Computed values

With PBEsol ΔSCF on r2SCAN+rVV10 geometries, we obtain for a C atom (bonded to 3 H and C; 1.8 Å above the adsorbate-free surface's top heavy atom) of intact adsorbed Hf(MeCp)2Me(OMe) on amorphous SiO2 after drying, with 1.4 free OH/nm² and exposed, strained Si centers (coverage 0.69 per nm²) (remark: its lab check passed, but had no case like this; one small patch, and a learned potential made the glass; the surface is metastable, as it has a lower form) a core-level C 1s binding energy (from the vacuum level of the adsorbate-free surface, calibrated to one measured line) of 290.41 eV.
With RPBE ΔSCF on r2SCAN+rVV10 geometries, we obtain for a C atom (in C4H4S; bonded to H, C and S, and to Mo of the surface) of reacted thiophene (rearranged) on bare Mo(110) (coverage 0.89 per nm²) (remark: its lab check passed, but had no case like this; other products may be lower) a core-level C 1s binding energy (from the Fermi level, calibrated to one measured line) of 284.02 eV.
With PBEsol ΔSCF on r2SCAN+rVV10 geometries, we obtain for a C atom (in C2H5; bonded to 3 H and C) of reacted C2H4 (turned into C2H5 (with H from the slab, on Si)) on H-terminated Si(100)-(2×1) (one H per dimer atom) (coverage 0.85 per nm²) (remark: other products may be lower) a core-level C 1s binding energy (from the vacuum level of the adsorbate-free surface, calibrated to one measured line) of 289.31 eV.
Calculations on a C atom (bonded to H and 2 C, and to Ir of the surface; C-C 1.50 to 1.52 Å, C-surface Ir 2.10 Å; one of 2 alike) of intact adsorbed RuCp2 on bare Ir(111) (coverage 0.98 per nm²) with r2SCAN ΔSCF on r2SCAN+rVV10 geometries (remark: its lab check passed, but had no case like this; partly dissociated, with a bond stretched by over 18%; at best metastable, as a reacted form is lower) yield a core-level C 1s binding energy (from the Fermi level, calibrated to one measured line) of 283.56 eV.
With r2SCAN ΔSCF on r2SCAN+rVV10 geometries, we obtain for a C atom (in C5H7O2; bonded to H and 2 C, and to Si of the surface) of reacted acetylacetone (enol) (split into C5H7O2 (on N and Si) and H (on N)) on pristine β-Si3N4(0001) (coverage 0.67 per nm²) (remark: its lab check passed, but had no case like this; the surface is metastable, as it has a lower form; other products may be lower) a core-level C 1s binding energy (from the vacuum level of the adsorbate-free surface, calibrated to one measured line) of 289.80 eV.
Calculations on a C atom (in C3H8HfN; bonded to 3 H and N) of the adsorbed product of the step O-H* + (O)2Hf(NEtMe)2* → (O)3Hf(NEtMe)* + HNEtMe (earlier: Hf(NEtMe)4 binds at O-H and loses NEtMe as HNEtMe, then the grafted group loses NEtMe as HNEtMe to another O-H) on (-111)-oriented monoclinic HfO2 after surface hydroxylation (2.3 × 10¹⁴ terminal and 2.3 × 10¹⁴ bridging OH groups/cm²) (coverage 0.76 per nm²) with r2SCAN ΔSCF on r2SCAN+rVV10 geometries (remark: its lab check passed, but had no case like this; the product may have lower forms) yield a core-level C 1s binding energy (from the vacuum level of the adsorbate-free surface, calibrated to one measured line) of 290.78 eV.
Calculations on a C atom (bonded to 3 H and C) of intact adsorbed EtOH on amorphous Al2O3 with 7.2 F per nm² (coverage 0.90 per nm²) with r2SCAN ΔSCF on r2SCAN+rVV10 geometries (remark: its lab check passed, but had no case like this; one small patch, and a learned potential made the glass; the surface is metastable, as it has a lower form) yield a core-level C 1s binding energy (from the vacuum level of the adsorbate-free surface, calibrated to one measured line) of 291.58 eV.
Calculations on a C atom (bonded to 3 F, and to Rh of the surface) of intact adsorbed CF3 on bare (111)-oriented rhodium surface (coverage 1.01 per nm²) with PBEsol ΔSCF on r2SCAN+rVV10 geometries (remark: its lab check passed, but had no case like this) yield a core-level C 1s binding energy (from the Fermi level, calibrated to one measured line) of 289.17 eV.
Calculations on a C atom (in C4H9S; bonded to 3 H and C) of reacted BuSH (split into C4H9S (on Zr) and H (on O)) on hydroxylated m-ZrO2(-111) at a bridging OH coverage of 4.5 nm⁻² (coverage 0.75 per nm²) with HSE06 ΔSCF on r2SCAN+rVV10 geometries (remark: its lab check passed, but had no case like this; other products may be lower) yield a core-level C 1s binding energy (from the vacuum level of the adsorbate-free surface, calibrated to one measured line) of 289.17 eV.
Calculations on a C atom (bonded to H and 2 C, and to Ru of the surface) of intact adsorbed acetylacetone (enol) on bare (0001)-oriented ruthenium surface (coverage 0.99 per nm²) with RPBE ΔSCF on r2SCAN+rVV10 geometries (remark: its lab check passed, but had no case like this) yield a core-level C 1s binding energy (from the Fermi level, calibrated to one measured line) of 284.42 eV.
Calculations on a C atom (bonded to 3 H and N; one of 10 alike) of intact adsorbed Ta(NMe2)5 on bare TiN(100) (coverage 0.86 per nm²) with PBEsol ΔSCF on r2SCAN+rVV10 geometries (remark: its lab check passed, but had no case like this; the hole is probably overscreened in this small cell) yield a core-level C 1s binding energy (from the Fermi level, calibrated to one measured line) of 286.00 eV.
Calculations on a C atom (bonded to 3 H and N; C-N 1.45 Å; one of 2 alike) of intact adsorbed SiH(NMe2)3 on bare AlN(10-10) (coverage 1.08 per nm²) with r2SCAN ΔSCF on r2SCAN+rVV10 geometries (remark: its lab check passed, but had no case like this; at best metastable, as a reacted form is lower) yield a core-level C 1s binding energy (from the vacuum level of the adsorbate-free surface, calibrated to one measured line) of 292.46 eV.
With r2SCAN ΔSCF on r2SCAN+rVV10 geometries, we obtain for a C atom (in CH3; bonded to 3 H, and to Al of the surface) of the adsorbed product of the step SiMe3* → SiMe2* + Me* (earlier: SiMe3(NMe2) dissociates at its bond to NMe2) on bare Al(111) (coverage 0.91 per nm²) (remark: its lab check passed, but had no case like this; the product may have lower forms) a core-level C 1s binding energy (from the Fermi level, calibrated to one measured line) of 283.49 eV.
With RPBE ΔSCF on r2SCAN+rVV10 geometries, we obtain for a C atom (bonded to 3 H and N; one of 10 alike) of gaseous pentakis(dimethylamido)tantalum (Ta(NMe2)5) (isolated molecule) (remark: its lab check passed, but lacked some of these elements) a core-level C 1s binding energy (from the vacuum level, calibrated to one measured line) of 290.56 eV and a core-level C 1s binding-energy shift (relative to C bonded to 4 H in gaseous CH4) of -0.28 eV.
With RPBE ΔSCF on r2SCAN+rVV10 geometries, we obtain for a C atom (bonded to O and W, and to 2 Si and Co of the surface) of intact adsorbed W(CO)6 on bare CoSi2(111), ending in a Si-Co-Si trilayer (coverage 0.91 per nm²) (remark: its lab check passed, but had no case like this; partly dissociated, with a bond stretched by over 18%; at best metastable, as a reacted form is lower) a core-level C 1s binding energy (from the Fermi level, calibrated to one measured line) of 284.63 eV.
Calculations on a C atom (bonded to 3 H and N; one of 6 alike) of intact adsorbed HfCp(NMe2)3 on pristine RuAl(110) (coverage 1.00 per nm²) with r2SCAN ΔSCF on r2SCAN+rVV10 geometries (remark: its lab check passed, but had no case like this; partly dissociated, with a bond stretched by over 18%; at best metastable, as a reacted form is lower) yield a core-level C 1s binding energy (from the Fermi level, calibrated to one measured line) of 285.48 eV.